| formula | symmetry | system | experimental value | functional | remark | result |
|---|---|---|---|---|---|---|
| MgCo6GaC2 | Fm-3m | neutral Ga monovacancy (V_Ga), supercell size: 40 atoms | - | DFT (r2SCAN) | - | density of states within about 0.4 eV of the Fermi energy 0.569 states/eV per atom; electron spin polarization in an energy window around EF -13.98 %; total spin magnetic moment of the cell 16.17 μB; largest local spin magnetic moment μ_spin 1.121 μB |
| Zr4CuC2 | Cmcm | neutral Cu on the Zr site (Cu_Zr) (next to 3 C), 28-atom supercell, referenced to the pure elements | - | hybrid DFT (HSE06) | doubtful: it includes the strain energy of another functional's geometry | ΔEf 3.1 eV |
| CdZnTe2 | R3m | - | - | hybrid DFT (HSE06) | - | calculated largest energy gap near the Fermi level 1.616 eV; calculated gap between the highest occupied and lowest unoccupied levels 1.616 eV |
| MgCd2STe2 | P3m1 | - | - | HSEsol | - | calculated Eg 1.2 eV |
| Hf3Fe2Cu | P4/mmm | (110) surface plane, 8.7 Å thin film | - | hybrid DFT (HSE06) | doubtful: it includes the strain energy of another functional's geometry | γ_surf 2.3 J m-2 |
| chalcopyrite CuTlS2 | I-42d | - | - | DFT (r2SCAN) | - | calculated gap between the highest occupied and lowest unoccupied levels 0.000 eV |
| Cu2C3S3 | P-1 | Cd at the Cu position (Cd_Cu) (site 3 of 3), substitution level 1/8 | - | hybrid DFT (HSE06) | doubtful: it includes the strain energy of another functional's geometry | ΔE_sub -0.4 eV |
| HfTiNbSn | P4mm | (110) surface plane, 7.4 Å thin film | - | DFT (r2SCAN) | - | avg. NN distance rNN 2.828 Å; slab thickness between the outermost nuclei 5.640 Å; shortest interatomic distance d_min 2.756 Å |
| YPtP | P-6m2 | (11-20) surface plane, 10.2 Å thin film | - | DFT-LDA | doubtful: it includes the strain energy of another functional's geometry | γ_surf 1.8 J m-2 |
| Cu6Al | R-3m | (10-11) surface, 11.2 Å film | - | BEEF-vdW | - | density of states within about 0.2 eV of the Fermi energy 0.330 states/eV per atom |
| Tl3AgAl2F10 | Pmm2 | - | - | rev-vdW-DF2 | - | E_form -2.6 eV/atom |
| SrPt2As2 | P21/c | (010) surface, 4.5 Å film | bulk SrPt2As2 (incommensurate orthorhombic variant of CaBe2Ge2 type): band gap 0 eV (a metal, no gap) | mBEEF | - | calculated Eg 0.0 eV |
| Zr3Hf2TiPd6 | Cmmm | - | - | DFT-LDA | - | density of states within about 0.4 eV of the Fermi energy 0.999 states/eV per atom |
| Y8SbB18 | C2/c | far pair | - | r2SCAN+SOC | doubtful: it includes the strain energy of another functional's geometry | defect–defect interaction energy (negative if attractive) 0.262 eV |
| ZrTiPt2Si2 | P-4m2 | N at the Si position (N_Si) (site 2 of 2), substitution level 1/8 | - | DFT (PBEsol) | - | calculated gap between the highest occupied and lowest unoccupied levels 0.000 eV |
| MgY2Ag | Fm-3m | neutral Mg-on-Ag antisite, 32-atom cell, from the pure elements | - | DFT (PBEsol) | - | ΔEf 0.3 eV |
| LaRh6Ge4 | P-6m2 | Si at the Ge position (Si_Ge) (9-fold site), doped with 25% silicon | - | PBEsol+DMFT | - | highest long-lived on-site d-electron moment in the paramagnetic (PM) phase 0.048 μB; max. instantaneous d moment 1.192 μB |
| Zr3Fe2Au | P4/mmm | (101) surface plane, 11.8 Å thin film | - | DFT (r2SCAN) | - | work function 3.8 eV |
| HfZrAsP | P-6m2 | (11-20) surface plane, 7.4 Å thin film | - | hybrid DFT (HSE06) | - | work function 3.9 eV |
| Ca2Pt2In | C2/c | (010) surface, 11.3 Å film | - | DFT (r2SCAN) | - | density of states within about 0.2 eV of the Fermi energy 0.430 states/eV per atom |
| BaSiSe3 | C2/m | (001) surface plane, 16.0 Å thin film | - | DFT (PBEsol) | - | VBM depth below vacuum 4.9 eV |
| RhPtSi | F-43m | neutral Pt on the Rh site (Pt_Rh), 48-atom supercell, referenced to the pure elements | - | DFT (r2SCAN) | - | ΔEf 0.0 eV |
| Y8CP3S4 | R-3m | Cl at the S position (Cl_S) (site 1 of 2), substitution level 1/8 | - | hybrid DFT (HSE06) | - | density of states within about 0.4 eV of the Fermi energy 0.260 states/eV per atom |
| UNi2As2 | P4/nmm | (100) surface, 8.3 Å film | - | DFT (PBEsol) | - | γ_surf 1.2 J m-2 |